H/Si(001)-(2×1), band of the scissor of GeH2 bonded to two Si (2 modes per cell) at the reacting site before the step H* + H* → H2(g) (with one atom from each of two neighbouring top atoms that aren't dimerised (GeH-H and GeH-H); each site atom also has an outer H), computational cell 2.4 nm² in area by r2SCAN+rVV10 (remark: not checked against measurements; this method's intensities are noisy on Si and Ge, and weak ones by twofold or more) => infrared intensity (per cell, field normal to the surface) 22 km/mol
amorphous SiO2 with 4.1 OH per nm², band of the bend of OH bonded to Si (the lower in wavenumber of 2 such; one mode per cell) at the reacting site after the step O-H* + SiMe3(NMe2) → O-SiMe2(NMe2)* + CH4, 1.5 nm² cell by rev-vdW-DF2 (remark: not checked against measurements; one small patch, and a learned potential made the glass; the product may have lower forms) => infrared intensity (per cell, field normal to the surface) 8.2 km/mol